Calculated properties

- ZrO2(-111) (monoclinic, clean surface), surface Zr atom (bonded to 6 O, and to F and C of the adsorbate; 1.2 Å below the adsorbate-free surface's top heavy atom) beside reacted hexafluorobutadiene (split into C4F4 (on O and Zr) and 2 × F (on Zr)), adsorbate coverage of 0.75 per nm²: PBEsol ΔSCF on r2SCAN+rVV10 geometries (remark: its lab check passed, but had no case like this; other products may be lower; less sure for a transition metal in a compound) Zr 3d5/2 BE shift from the substrate signal -0.01 eV
- Ga-Zn-O in the amorphous phase (Ga:Zn at. ratio 1:2), Ga atom (neighbours O at 1.83, 1.86, 1.87 and 1.91 Å; nearest metal Zn at 2.84 Å; 3.62 Å from the defect) at an O vacancy (charge +1; the missing O was bonded to 1 Ga and 2 Zn; nearest metals Zn at 1.6 Å, Ga at 1.8 Å, Zn at 2.4 Å, Ga at 3.2 Å and Zn at 3.4 Å): HSE06 on r2SCAN geometries (remark: a learned potential made the glass; this form is never the stable one in HSE06) local s spin magnetization inside the PAW sphere -0.001 electrons, p-electron spin moment of the atom within its PAW sphere -0.001 electrons, net spin of d character in the atom's projector augmented-wave sphere 0.000 electrons
- reaction Mo(CO)5(OH2)⁺(g) → Mo(CO)5(g) + H2O⁺(g): ωB97M-V//ωB97X-D3(BJ) (remark: not checked against measurements; far from the other functionals) energy change on dissociation at 0 K 6.08 eV
- OH-terminated hexagonal La2O3(0001) at a coverage of 10.0 OH nm⁻², inhibitor layer of (dimethylamino)trimethylsilane (bound by SiMe3(NMe2) + H* → SiC3H9* + C2H7N), A = 1.20 nm² per cell: rev-vdW-DF2//r2SCAN+rVV10 (remark: r2SCAN+rVV10 missed its lab check on layers' densities and losses; the slab has a lower form; this layer may not form) saturation coverage θ_sat (filled until no sites remain or further molecules gain over 0.5 eV less than the first) 2.5 molecules per nm²
- amorphous Si3N4 with 4.3 NH2 and 4.3 NH per nm², carrying the product of N-H* + MoCl5 → N-MoCl4* + HCl, H2 adsorbed, 1.16 nm² cell: HSE06-D3(BJ)//r2SCAN+rVV10 (remark: not checked against measurements; one patch of a glass that a learned potential made; the precursor's own reaction is doubtful; the slab has a lower form) energy of molecular adsorption, with negative values meaning bound -0.10 eV
- wurtzite ZnO [P63mc], Ni on Zn's site, charge +1, spin 3/2, about C3v symmetry, nucleus: O with 4 Zn at 1.96 to 2.00 Å, 3.22 Å from the atom with the most spin: DFT-HSE06 isotropic hyperfine parameter a for ¹⁷O 0.89 MHz, axial component of the ¹⁷O hyperfine tensor, (A∥ − A_iso)/2 -0.17 MHz, electric quadrupole interaction constant eQV_zz/h of O-17 0.18 MHz, η_EFG 0.00, site spin magnetisation (Voronoi-cell integration) -0.002 electrons, atomic p spin population ρp (PAW sphere) -0.002 electrons
- gas-phase dissociative ionization e⁻ + Co(CO)2(NO)(NCMe) → Co(CO)2(NO) + MeCN⁺ + 2 e⁻, NCMe: acetonitrile: r2SCAN-D4//ωB97X-D3(BJ) (remark: not checked against measurements) Eth (thermochemical, 0 K) 12.84 eV
- CH2CHI* on Cu(111): RPBE//rev-vdW-DF2 (remark: the same calculation in rev-vdW-DF2 missed its lab check) energy of adsorption (negative = exothermic) 0.26 eV, E_form (ref. CH4(g), HI(g), H2(g)) 3.30 eV
- gas-phase negative ion formation via e⁻ + SiH3F → SiH2F⁻ + H: B2GP-PLYP-D3(BJ)//ωB97X-D3(BJ) (remark: not checked against measurements) Eth (thermochemical, 0 K) 2.57 eV
- CH3F on Al/Ni-terminated NiAl(110): detailed balance with unit sticking on optB88-vdW//rev-vdW-DF2 (remark: the same calculation in rev-vdW-DF2 missed its lab check on binding energies) common logarithm of the desorption rate coefficient k_des in s⁻¹ at 200 °C 11.9, common logarithm of the desorption rate coefficient k_des in s⁻¹ at 300 °C 12.2, common logarithm of the desorption rate coefficient k_des in s⁻¹ at 400 °C 12.4
- gaseous SiOBr2, name: dibromooxosilicon: B2GP-PLYP-D3(BJ)//ωB97X-D3(BJ) ionization energy without geometry relaxation 10.97 eV, adiabatic ionisation energy 10.42 eV
- wurtzite AlN alloyed with Ca and Sn at 4.17% and 4.17% of the cation sites, respectively, no applied stress, one SQS realization with cell contents Al44Ca2Sn2N48: DFT-PBEsol (remark: the same calculation in r2SCAN+rVV10 missed its lab check) kt^2 8.1 %
- CH2C(CH2)N adsorbate on the Ni/Si-terminated NiSi(111) slab with a pre-existing Si adlayer of 13.0 atoms nm⁻², in-plane cell area 1.16 nm²: rev-vdW-DF2 (remark: this method missed its lab check on clean surfaces) E_form (ref. CH4(g), NH3(g), H2(g)) 2.37 eV
- the reaction RhH(PF3)4(g) + 1/3 CH3CH2I(g) → Rh(s) + 4 PF3(g) + 1/6 I2(g) + 2/3 CH4(g): ωB97M-V with measured sublimation enthalpies (remark: this method missed its lab check) heat of reaction at 298 K (ΔH) 1.10 eV
- amorphous Al2O3 surface with an OH density of 7.2 nm⁻², reaction O-H* + SiMe2(C2H4CF3)(NMe2) → O-SiMe2(C2H4CF3)* + HNMe2 (SiMe2(C2H4CF3)(NMe2) = (dimethylamino)dimethyl(3,3,3-trifluoropropyl)silane), A = 1.11 nm² per cell: ωB97M-V//r2SCAN+rVV10 (remark: not checked against measurements; one patch of a glass that a learned potential made; the gaseous product is hardly bound there; the slab has a lower form) adsorbed-product state energy with respect to the isolated reactants -0.74 eV
- H impurity at the coincidence-matched Rh(111)/Ta(110) (bcc) heterointerface, lowest-energy site, 1 solute atom per 0.75 nm², 6:5 coincidence of surface unit cells, 19.5° in-plane rotation, Ta strained by -0.4% and -2.4%: DFT-r2SCAN (remark: an idealized interface, with no sites tried inside the Ta) distance from the H solute to the nearest Rh atom 1.81 Å, distance from the H solute to the nearest Ta atom 2.09 Å, Bader charge of solute H -0.35 e, H solute Voronoi volume 8.9 Å3
- gas-phase dissociation Mo(NtBu)(OH) → Mo(NtBu) + OH: PBE0-D3(BJ)//ωB97X-D3(BJ) (remark: not checked against measurements; a ground state's spin is unsure) 0 K bond dissociation energy 5.21 eV
- CO2 adsorbate on Mo5Si3(110), Si-terminated: detailed balance with unit sticking on rev-vdW-DF2 (remark: this method missed its lab check on binding energies) common logarithm of the desorption rate coefficient k_des in s⁻¹ at 200 °C 9.8, common logarithm of the desorption rate coefficient k_des in s⁻¹ at 300 °C 10.9, common logarithm of the desorption rate coefficient k_des in s⁻¹ at 400 °C 11.7
- gas-phase ion-pair formation e⁻ + Me2SO2 → CH3SO2⁻ + CH3⁺ + e⁻, parent molecule: dimethyl sulfone: PBE0-D3(BJ)//ωB97X-D3(BJ) (remark: not checked against measurements) Eth (thermochemical, 0 K) 10.64 eV
- rutile tin dioxide [P42/mnm], complex of the H interstitial and In incorporated on the Sn sublattice, charge 0, C1 symmetry, local vibrational mode: the 3rd highest of 3, a bend or wag of H across its bond to O: PBEsol at r2SCAN's lattice (remark: may lie within the host's longitudinal optical band) harm. freq. 824 cm⁻¹
- electron-impact polar dissociation of Ag(OH) gas to OH⁻ + Ag⁺: B2GP-PLYP-D3(BJ)//ωB97X-D3(BJ) (remark: not checked against measurements) Eth (thermochemical, 0 K) 8.12 eV
- TlCu2Te2 [I4/mmm], geometry optimized at the r²SCAN level: LAK + Boltzmann transport with a constant mean free path (remark: not checked against measurements) relative resistivity change in a transverse magnetic field (orbital effect, averaged over three axes, B times mean free path of 100 T nm) 1.1 %, relative resistivity change in a transverse magnetic field (orbital effect, averaged over three axes, B times mean free path of 1000 T nm) 42 %, ordinary (orbital) longitudinal magnetoresistance averaged over three axes at a field–mean-free-path product of 100 T nm 0.77 %, ordinary (orbital) longitudinal magnetoresistance averaged over three axes at a field–mean-free-path product of 1000 T nm 25 %
- In-Zn-O in the amorphous phase (In:Zn at. ratio 1:2), O atom (bonded to 4 In at 2.11 to 2.32 Å), quenched sample no. 1, free of defects: DFT-r2SCAN (remark: such values missed their lab check; a learned potential made the glass) electric quadrupole coupling constant C_Q of the O-17 nucleus -2.03 MHz, quadrupolar asymmetry 0.52
- non-crystalline In–Ga–Zn oxide with [In]:[Ga]:[Zn] = 4:2:3, In atom (bonded to 4 O and 1 H; to 5 O without the defect; 2.06 Å from the defect) at an O vacancy holding one H (charge -1; as H on metal; the missing O was bonded to 2 In and 2 Zn; nearest metals Zn at 1.8 Å, Zn at 1.9 Å, In at 2.1 Å, In at 2.5 Å and Zn at 3.6 Å): LAK on r2SCAN geometries (remark: such values missed their lab check, which had only other elements; a learned potential made the glass; it may ionize in a larger cell; metals trap two of the electrons, and in HSE06 such forms are almost never as stable as charge +1; the sign means little, as η is near 1) indium-115 quadrupolar coupling C_Q 360 MHz
- an O vacancy holding two H in amorphous In-Ga-Zn oxide (In:Ga:Zn = 4:1:1): HISS (remark: a learned potential made the glass; not checked against measurements; in r2SCAN it would probably ionise first at some sites) std. dev. of the lowest single-hop energy barrier over sites, H migration among metal sites, charge state 0 0.30 eV
- dipolar dissociation (DD) channel e⁻ + SiOCl2 → Cl⁻ + [SiOCl]⁺ + e⁻ (gas phase): ωB97M-V//ωB97X-D3(BJ) (remark: not checked against measurements) Eth (thermochemical, 0 K) 10.03 eV
- the aqueous cleavage of the Ti-N bond of Ti(OH)3-NHTi(OH)3 (a cluster model of the oxidised surface of a nitride of Ti) by NH3, 3 further explicit waters, etchant at 1 mol/L, a path on which the metal first binds the new group: ωB97M-V/SMD//B3LYP-D4 (remark: this method missed its lab check; includes the metal's uptake of water; the metal may hold too few waters; forms with a further bridge, which can be much lower, were left out) reactant-complex free energy at 25 °C, referenced to the free reactants -26.3 kJ mol⁻¹, Gibbs free energy of the first transition state (Ti-N bond formation) relative to the separated reactants at 25 °C 20.7 kJ mol⁻¹, relative Gibbs energy ΔG of the intermediate (bond uncleaved, incoming non-water group bound to the metal, 25 °C, separated reactants as zero) -17.0 kJ mol⁻¹, free energy of the second transition state (Ti–N bond breaking) relative to the isolated reactants at 25 °C 0.6 kJ mol⁻¹, Gibbs energy ΔG of the post-reactive complex relative to the reactants at infinite separation (25 °C) -61.5 kJ mol⁻¹
- Ti(NH)Br4 on N/Ti-terminated TiN(100): r2SCAN+rVV10//rev-vdW-DF2 (remark: the same calculation in rev-vdW-DF2 missed its lab check) formation energy w.r.t. Ti(s) + HBr(g) + NH3(g) + H2(g) -9.34 eV
- intermediate in the gas-phase ligand-exchange reaction Rh(CH2CHCH2)(CO)2 + Si2H6 → RhH(CO)2 + CH2CHCH2SiH2SiH3, singlet, Rh–C not yet broken, Rh–H already formed, no other reacting bond present: r2SCAN-D4//ωB97X-D3(BJ) (remark: not checked against measurements) relative enthalpy ΔH at 298 K (isolated reactants taken as zero) -28.4 kJ mol⁻¹
- the gas-phase ligand exchange Nb(CH3O)5 + SiH2Cl2 → Nb(CH3O)4Cl + SiH2ClOCH3: ωB97X-D3(BJ) change in entropy from reactants to products at 298 K and 1 bar 4.4 J/(mol K), zero-point energy difference (products minus reactants) 3.3 kJ mol⁻¹
- non-crystalline In–Ga–Zn oxide with [In]:[Ga]:[Zn] = 2:1:2, O atom (bonded to 2 In, 1 Ga and 1 Zn; 2.90 Å from the defect) at an O vacancy holding one H (charge +1; as H on metal; the missing O was bonded to 3 In and 1 Ga; nearest metals Ga at 1.8 Å, In at 2.4 Å, In at 2.5 Å, In at 2.5 Å and Ga at 3.6 Å): LAK on r2SCAN geometries (remark: such values missed their lab check; a learned potential made the glass) electric quadrupole coupling constant C_Q of the O-17 nucleus 2.80 MHz
- gas-phase dissociative electron attachment e⁻ + Pd(hfac) → Pd + hfac⁻, hfac: hexafluoroacetylacetonato: B2GP-PLYP-D3(BJ)//ωB97X-D3(BJ) (remark: not checked against measurements) Eth (thermochemical, 0 K) -1.08 eV